At the PBEsol on HSE06 geometries level, the beryllium–lithium complex (BeAl–LiAl) in AlN (charge -1, spin 1, about C1 symmetry, nucleus: Al with 4 N at 1.87 to 1.91 Å, 4.64 Å from the atom with the most spin) (remark: the isotropic part lacks core polarization) shows an isotropic ²⁷Al hyperfine coupling a of -9.39 MHz and an axial ²⁷Al hyperfine coupling b (A∥ = a + 2b) of 0.39 MHz.
At the DFT-HSE06 level, the chlorine–zirconium complex (ClO–ZrAl) in alpha-Al2O3 (space group R-3c) (charge 0, spin 1, about C1 symmetry, nucleus: Al with 6 O at 1.85 to 2.01 Å, 3.47 Å from the atom with the most spin) (remark: the ground state is unsure; the isotropic part lacks core polarization) shows an isotropic ²⁷Al hyperfine coupling a of 11.5 MHz and an axial ²⁷Al hyperfine coupling b (A∥ = a + 2b) of 0.76 MHz.